TiSi₂O₆ (C2, #5) by DFT (r2SCAN) -> electronic permittivity by r2SCAN 2.77
DySiO (R3̄m, #166) by DFT (r2SCAN) -> electronic permittivity by r2SCAN 9.15
ordered MgTe₀.₈S₀.₂ (I4̄, #82) by DFT (r2SCAN) -> electronic permittivity by r2SCAN 4.83
defect chalcopyrite CdGa₂Se₄ by DFT (r2SCAN) -> electronic permittivity by r2SCAN 6.64 [experiment: electronic permittivity = 6.2 (along c)]
Ba₂ZnSe₃ (Pnma, #62) by DFT (r2SCAN) -> electronic permittivity by r2SCAN 5.62
HgCd₄Se₄S (Imm2, #44) by DFT (r2SCAN) -> electronic permittivity by r2SCAN 7.18
Ag₃PS₄ (Pmn2₁, #31) by DFT (r2SCAN) -> electronic permittivity by r2SCAN 6.62
GaSi₃C₃N (Pm, #6) by DFT (r2SCAN) -> electronic permittivity by r2SCAN 6.26
Cd₂OS (I4̄2d, #122) by DFT (r2SCAN) -> electronic permittivity by r2SCAN 6.06
Mg7Al22O40 (Cm) by DFT (r2SCAN) -> electronic permittivity by r2SCAN 2.95
Zr₇TiMo₄O₁₆(PO₄)₈ (P1, #1) by DFT (r2SCAN) -> electronic permittivity by r2SCAN 3.17
Bi₂Mg₄O₉ (P3̄c1, #165) by DFT (r2SCAN) -> electronic permittivity by r2SCAN 4.34
AcAlO3 (Pm-3m) by DFT (r2SCAN) -> electronic permittivity by r2SCAN 4.14
MgSb₄Se₇ (P3̄m1, #164) by DFT (r2SCAN) -> electronic permittivity by r2SCAN 17.13
ordered GeTe₀.₈₇₅S₀.₁₂₅ (P1̄, #2) by DFT (r2SCAN) -> electronic permittivity by r2SCAN 15.44
Cd2ZnS3 (Cc) by DFT (r2SCAN) -> electronic permittivity by r2SCAN 5.50
Ba6La2Ga4O15 (Cc) by DFT (r2SCAN) -> electronic permittivity by r2SCAN 3.95
La₂ZnO₄ (Pnma, #62) by DFT (r2SCAN) -> electronic permittivity by r2SCAN 3.88
ordered ZnTe₀.₂₅Se₀.₇₅ (P4̄3m, #215) by DFT (r2SCAN) -> electronic permittivity by r2SCAN 6.80
MoSb₂O₆ (P1̄, #2) by DFT (r2SCAN) -> electronic permittivity by r2SCAN 5.53
AgC₂N₃ (P3₁21, #152) by DFT (r2SCAN) -> electronic permittivity by r2SCAN 3.85
NaBa4Al2B8O18Br3 (P42nm) by DFT (r2SCAN) -> electronic permittivity by r2SCAN 2.90
BaErCuS₃ (Cmcm, #63) by DFT (r2SCAN) -> electronic permittivity by r2SCAN 6.06
GeSi₂S₆ (C2/c, #15) by DFT (r2SCAN) -> electronic permittivity by r2SCAN 5.18